Simulation summary

Formula & Symmetry & Case & Functional & Remark & Result \\
\hline
Si DB with three O nearest neighbours near the Si(001)/SiO$_{2}$ interface (model #2) & - & 2.6 Å into the amorphous SiO2 from interface 1, total charge 0, reaction: Si• + HCl → Si-Cl + H & r2SCAN+rVV10 & one path at one site in one model; not checked against measurements & reaction energy from separated reactants to separated products -0.22 eV \\
uncovered Ru(0001) surface & - & reaction Ru(EtCp)2 → Ru(EtCp)* + EtCp* (dissociative adsorption), lateral cell area of 1.01 nm² & rev-vdW-DF2//r2SCAN+rVV10 & r2SCAN+rVV10 missed its lab check on barriers; a higher saddle may lie on the way; crowded by its periodic images; the saddle covers only a later part of the step & activation barrier (from an intermediate) 0.41 eV; transition-state energy (relative to the separated reactants) -1.70 eV; overall barrier (largest rise from any state to a later one) 0.41 eV \\
monoclinic ZrO2 & P21/c & Nb on Zr's site next to interstitial O, charge 0, spin 1/2, about C1 symmetry, nucleus: O with 2 O at 2.03 to 2.31 Å and 3 Zr at 2.12 to 2.36 Å, part of the defect and with the most spin & HSE06 hybrid DFT & this charge is never the stable one & principal ¹⁷O hyperfine value (smallest in size) 35.5 MHz; principal ¹⁷O hyperfine value (middle in size) 36.0 MHz; principal ¹⁷O hyperfine value (largest in size) -249 MHz; core-polarization part of the isotropic ¹⁷O hyperfine coupling 83.2 MHz \\
aqueous cleavage of the Sn-O bond of Sn(OH)3-OGa(OH)2(H2O) (a cluster model of an oxide of In, Ga, Zn or Sn, such as IGZO or ITO) by oxalic acid & - & 3 additional explicit H₂O, etchant at 1 mol L⁻¹, path starting with binding of the new group at the metal center & ωB97M-V/C-PCM//B3LYP-D4 & this method missed its lab check; the change with temperature is unreliable; rough, as its top isn't a saddle; the metal has fewer neighbors than in many solids, so may react far more easily than its film; the metal may hold too few waters; ωB97M-V's barriers on metals are below measured ones; forms with a further bridge, which can be much lower, were left out & log10 of the Eyring rate per bond in s⁻¹ (80 °C, 1 mol/L of etchant) 3.8 \\
one additional Co atom in an amorphous SiOₓ network with x = 1.5 & - & in the 0 charge state, mean over the most stable site of each cell & r2SCAN meta-GGA & not checked against measurements; the glass is a bond-switching model & solution energy (against bulk Co) 2.14 eV; solution energy (against a free Co atom) -2.49 eV \\
zircon (ZrSiO$_{4}$) & - & point defect Ni$_\text{i}$, minimum-energy geometry along the jump path & HSE06 hybrid DFT & not checked against measurements & relaxation volume (charge +2, Fermi level at the valence band top) 7.7 Å³; relaxation volume (charge +2, Fermi level at the conduction band bottom) 16.5 Å³ \\
monoclinic ScAl$_{7}$N$_{8}$ & Cm & point defect Ce$_\text{Sc}$, ordered alloy & HSE06 hybrid DFT & a charge may not be stable; a further charge may be stable; not checked against measurements & highest stable charge 1 e \\
bare ($\bar{1}$11) surface of monoclinic ZrO$_{2}$ & - & reaction Zr(tfac)2* + Htfac(g) → Zr(tfac)3* + H* (on O) (tfac = trifluoroacetylacetonate) at a top Zr atom (originally bonded to 6 O), A = 1.33 nm² per surface cell & HSE06-D3(BJ)//r2SCAN+rVV10 & not checked against measurements; a state may be metastable; crowded by its periodic images; the last uptake includes an O atom's return to its site & reaction energy of the ligand's uptake -0.19 eV \\
monoclinic hafnium oxide & - & (Cu$_\text{i}$–Y$_\text{Hf}$) defect complex, charge +2, atom: O with 1 Cu at 1.82 Å, 2 Hf at 2.18 to 2.19 Å and 1 Y at 2.33 Å, 1.8 Å from the defect & HSE06 ΔSCF on r2SCAN geometries & such values missed their lab check & core-level O 1s binding-energy shift (relative to the same site in the perfect crystal) 1.28 eV; core-level O 1s binding-energy shift (relative to the mean over O's sites in the perfect crystal) 1.02 eV \\
ZnS(110) (B3 structure) with a partially dissociated H$_{2}$S layer (1:1 with surface Zn, one-third present as SH + H) & - & band of the Si-S stretch of SH bonded to Si and Zn (one mode per cell) at the reacting site after the step S-H* + SiMe3(NMe2) → S-SiMe3* + HNMe2, A$_{cell}$ = 1.2 nm² & r2SCAN+rVV10 & the product may have lower forms & harmonic wavenumber 416 cm-1; harmonic wavenumber with D in place of H 394 cm-1 \\
MoCp2Cl2 adsorbed on Mo(110) precovered with 11.4 O per nm² & - & lateral cell area: 1.75 nm² & r2SCAN+rVV10//rev-vdW-DF2 & the same calculation in rev-vdW-DF2 missed its lab check on clean surfaces; an adsorbed state may be short-lived; it may split as it lands; the layer has a lower arrangement that the search missed; it binds differently on the clean surface & change in adsorption energy from the clean surface (positive if weaker) 0.55 eV \\
solid Cr(C6H9)(C5H5)(CO)2 (C6H9 has SMILES C1=CCCC[CH-]1) & - & molecular crystal, SG P21/c, 4 f.u./primitive cell & PBE0-D4//rev-vdW-DF2 & the same calculation in rev-vdW-DF2 missed its lab check on differences between like compounds; melting and decomposition are ignored; this method overstates metal-organics' vapor pressures, on average over tenfold & log10 of the vapor pressure in Pa (25 °C) 0.9; log10 of the vapor pressure in Pa (50 °C) 2.1; log10 of the vapor pressure in Pa (100 °C) 3.9; log10 of the vapor pressure in Pa (150 °C) 5.3; sublimation temperature at a vapor pressure of 1 Torr 325 K \\
cubic palladium & Fm$\bar{3}$m & He interstitial migration, at the highest-energy saddle point for 3D diffusion, He coordinated by 4 Pd & r2SCAN meta-GGA & run without spin, though r2SCAN would give the crystal moments & vibrational energy ħω of He in the fixed host (lower of two modes across the path) 48 meV; vibrational energy ħω of He in the fixed host (higher of two modes across the path) 53 meV \\
magnesium oxide & - & (V$_\text{Mg}$–Ti$_\text{Mg}$) defect complex, charge -2, spin 1, about C2v symmetry, nucleus: O with 6 Mg at 2.09 to 2.11 Å, 4.65 Å from the atom with the most spin, mean of 4 alike & DD-PBE0 on HSE06 geometries & - & isotropic ¹⁷O hyperfine coupling a -0.37 MHz; axial ¹⁷O hyperfine coupling b (A∥ = a + 2b) -0.13 MHz; quadrupole coupling eQVzz/h of ¹⁷O -0.08 MHz; net spin on the atom (in its Voronoi cell) 0.001 electrons \\
fluorine incorporated in place of oxygen in an amorphous oxide of In, Ga and Zn in the atomic ratio 1:3:6 & - & mean across sites & HISS & a learned potential made the glass; not checked against measurements; some of the neutral vacancies are shallow in r2SCAN, and may ionise in a larger cell & Fermi level, counted upwards from the conduction band minimum, at which the ion takes two electrons and parts into a neutral O vacancy and a distant ion (charge +1) 0.02 eV \\
Ru diffusion along the coincidence interface of Rh(111) with Al-terminated α-Al2O3(0001) & - & matched at 3:1 surface cells, rotated by 30°, Al2O3 strained by -2.2% and -2.2% & DFT (PBEsol) & the same calculation in r2SCAN missed its lab check; an idealized interface; not relaxed in its magnetic state; the cell's two interfaces act on each other across the thin layer & migration barrier of the pair of substitutional Ru and a vacancy on Rh sites (along [-101]) 2.27 eV; migration barrier of the pair of substitutional Ru and a vacancy on Rh sites (along [1-21]) 2.27 eV \\
V_O near the interface of amorphous HfO$_{2}$ deposited on monolayer WSe$_{2}$ & - & distance to interface 1 = 2.5 Å, in a-HfO$_{2}$, Hf coordination number 3 & HSE06+D3(BJ) & one site in one model; the defect moves or rebonds away from this site & net spin moment (charge state +2) 0.00 μB; shortest distance across the vacancy, Hf-Hf (charge state +2) 3.34 Å \\
Sn–O bond cleavage in Sn(OH)-OSnOH (a cluster model of SnO) by OH⁻ in aqueous solution & - & hydrolysis reaction, 3 additional explicit waters, etchant concentration 1 mol/L & PBE0-D3(BJ)/SMD//B3LYP-D4 & this method missed its lab check; the change with temperature is unreliable; rough, as its top isn't a saddle; the metal has fewer neighbors than in many solids, so may react far more easily than its film; the metal may hold too few waters; ωB97M-V's barriers on metals are below measured ones; forms with a further bridge, which can be much lower, were left out & log10 of the Eyring rate per bond in s⁻¹ (80 °C, 1 mol/L of etchant) 8.5 \\
TiSi2 & Fddd & free-standing 0.87 nm thick (111) film, with a the shortest axis and c the longest, 14 atomic layers, both faces Si-terminated and cut 0.28 Å above the next Si layer, with 4.4 F atoms/nm² adsorbed in an ordered layer on the top face, 300 K, current along [1-10] & r2SCAN meta-GGA & not checked against measurements & ballistic conductance per width (Fermi level shifted by -0.2 eV) 3.62 G₀/nm; ballistic conductance per width (Fermi level shifted by -0.1 eV) 3.90 G₀/nm; ballistic conductance per width (Fermi level shifted by +0.1 eV) 3.74 G₀/nm; ballistic conductance per width (Fermi level shifted by +0.2 eV) 2.95 G₀/nm \\
amorphous In-Ga-Zn oxide (In:Ga:Zn = 1:1:2) & - & Zn atom (bonded to 4 O at 1.92 to 2.06 Å), defect-free, quenched sample 8 & LAK on r2SCAN geometries & such values missed their lab check; a learned potential made the glass & quadrupole coupling C_Q of ⁶⁷Zn 15.2 MHz \\
H-terminated InN(0001) & - & reaction SiH2Cl2(g) + H* → SiH2Cl* + HCl(g) (exchange with a surface group; the molecule's Cl atom bonds to the surface group's H atom, and the rest of the molecule stays on the surface) at a surface In atom, H-covered to 0.75 monolayer, 1.30 nm² periodic surface cell & rev-vdW-DF2//r2SCAN+rVV10 & not checked against measurements; other bonds change too & activation barrier (from an intermediate) 1.27 eV; transition-state energy (relative to the separated reactants) 0.19 eV; reverse barrier (from an intermediate) 0.89 eV; overall barrier (largest rise from any state to a later one, desorption included) 1.55 eV \\
reaction SiHCl3* → SiCl3* + H* on Si-terminated CoSi2(111) precovered with 2.7 Me-amd per nm² & - & 1.49 nm² cell, Me-amd: N,N'-dimethylacetamidinate & harmonic transition-state theory on optB88-vdW//rev-vdW-DF2 & the same calculation in rev-vdW-DF2 missed its lab check on clean surfaces' barriers; the layer has a lower arrangement that the search missed; the barrier may be too low, as DFT didn't follow the whole path; may be too fast, as any rise to the separated fragments isn't counted & log10 of the forward rate constant in s⁻¹ (200 °C) 9.5; log10 of the forward rate constant in s⁻¹ (300 °C) 10.1; log10 of the forward rate constant in s⁻¹ (400 °C) 10.6; log10 of the reaction probability per collision from the gas (300 °C, if the layer doesn't block it) -1.2 \\
Ge dangling bond (backed by two O and one Ge) with added OH near the interface of GeO2 on Ge(001) (model 2) & - & 1.2 angstroms inside the GeO$_{2}$ (amorphous) from interface 1 & HSE06 hybrid DFT & one site in one model; shallow levels aren't counted; a lower structure may be missing & stable charge across the gap of Ge 0.00 e \\
hydroxylated bixbyite In2O3(111), with 3.4 bridging OH per nm² & - & surface In atom (bonded to 5 O, and to F of the adsorbate; 1.4 Å below the adsorbate-free surface's top heavy atom; one of 2 alike) beside the adsorbed product of the step O-H* + WF6 → O-WF5* + HF, coverage 0.56 per nm² & HSE06 ΔSCF on r2SCAN+rVV10 geometries & its lab check passed, but had no case like this; its calibration, in a metal, may not carry over; the product may have lower forms & core-level In 3d5/2 binding energy (from the vacuum level of the adsorbate-free surface, calibrated to one measured line) 448.62 eV \\
aluminum nitride & - & point defect K$_\text{Al}$, charge +1, spin 3/2, about C3v symmetry, nucleus: N with 3 Al at 1.82 to 1.83 Å and 1 K at 2.39 Å, 3.78 Å from the atom with the most spin & DD-PBE0 on HSE06 geometries & a state with opposed spins is lower; the ground state is unsure & isotropic ¹⁴N hyperfine coupling a 0.48 MHz; axial ¹⁴N hyperfine coupling b (A∥ = a + 2b) 0.72 MHz; quadrupole coupling eQVzz/h of ¹⁴N -0.65 MHz; net spin on the atom (in its Voronoi cell) 0.038 electrons \\
amorphous indium-gallium oxide (3:1 In:Ga) & - & O atom (bonded to 3 In and 1 Ga at 1.90 to 2.39 Å), non-defective cell, melt-quench realization 8 & r2SCAN with semicore states & such values missed their lab check; a learned potential made the glass & quadrupole coupling C_Q of ¹⁷O 2.43 MHz \\
amorphous indium-zinc oxide (1:5 In:Zn) & - & In atom (bonded to 5 O; 3.09 Å from the defect) at an O vacancy with one H 2.2 Å away (charge -1; as H on metal; the missing O was bonded to 4 Zn; the metals nearest to the vacant site are Zn at 1.6 Å, Zn at 1.6 Å, Zn at 1.9 Å, Zn at 2.3 Å and Zn at 3.4 Å) & r2SCAN meta-GGA & such values missed their lab check, which had only other elements; a learned potential made the glass; it may ionize in a larger cell; metals trap two of the electrons, and in HSE06 such forms are almost never as stable as charge +1; the sign means little, as η is near 1 & quadrupole coupling C_Q of ¹¹⁵In -119 MHz; field-gradient asymmetry η 0.93 \\
oxidative addition reaction RuH$_{2}$(PF$_{3}$)$_{3}$ + SiH$_{2}$Cl$_{2}$ → RuH$_{2}$(SiH$_{2}$Cl)Cl(PF$_{3}$)$_{3}$ in the gas phase & - & - & ωB97X-D3(BJ) & an atom bridges the metal and another atom in the product & reaction entropy at 298 K and 1 bar -193.5 J/(mol K); zero-point contribution to the reaction enthalpy 7.7 kJ/mol \\
otherwise H-passivated Si(001)-2×1 surface & - & reaction PH2C(CH3)3(g) → PH2* + C(CH3)3* (dissociative adsorption) at the two atoms of one dimer (bare Si and bare Si), lateral cell area of 2.36 nm² & HSE06-D3(BJ)//r2SCAN+rVV10 & not checked against measurements & adsorption energy before reaction (negative if bound) -1.83 eV; reaction energy (from the separated reactants to the product) -2.95 eV \\
Si0.5Ge0.5(100)-(2×1), with one H on each dimer atom, then modified (H replaced by F: 0.8 per nm²) & - & recoil ejection of SiF from the surface, kick along the outward normal to the group SiF as a whole, which has 2 Si-Si and 1 Si-Ge bonds to the surface and whose Si lies 1.57 Å below the highest atom, 1.22 nm² cell at 0 K, one trajectory after a recoil of 8.598 eV & r2SCAN molecular dynamics & - & force pulling the SiF back (at 97.3 fs) 0.62 eV/Å; force pulling the SiF back (at 119.8 fs) 0.36 eV/Å; force pulling the SiF back (at 143.8 fs) 0.25 eV/Å \\
W(110) surface reaction step Al(CH$_{3}$)$_{2}$(s) + WCl$_{6}$(s) → Al(CH$_{3}$)$_{2}$Cl(s) + WCl$_{5}$(s), with (s) denoting an adsorbed surface species & - & - & RPBE//rev-vdW-DF2 & no saddle was found on the path; further bonds break past the saddle & energy of the proposed path's top above the separately adsorbed reactants 0.03 eV \\
the reaction Mo(NH)I3* → Mo(HI)NI2* on Mo/N-terminated β-Mo2N(001) & - & - & optB88-vdW//rev-vdW-DF2 & this method puts whole depositions too far uphill; the program warned about an electronic state & reaction energy (each species adsorbed separately) 1.94 eV \\